DFT results

HSE06-D3(BJ)//r2SCAN+rVV10 gives the reaction Hf* + NMe3(g) → Hf(NMe3)* at a top Hf atom (originally bonded to 6 F; already out on the surface, 6.3 Å from its lattice site) on surface-fluorinated monoclinic HfO$_{2}$($\bar{1}$11) (F coverage: 18.3 atoms/nm²) (after surface restructuring, in a cell of 1.31 nm²) (remark: not checked against measurements; the surface has many rebuilt forms, and lower ones may exist; the surface is metastable, as it has a lower form) a reaction energy of the ligand's uptake of -1.80 eV.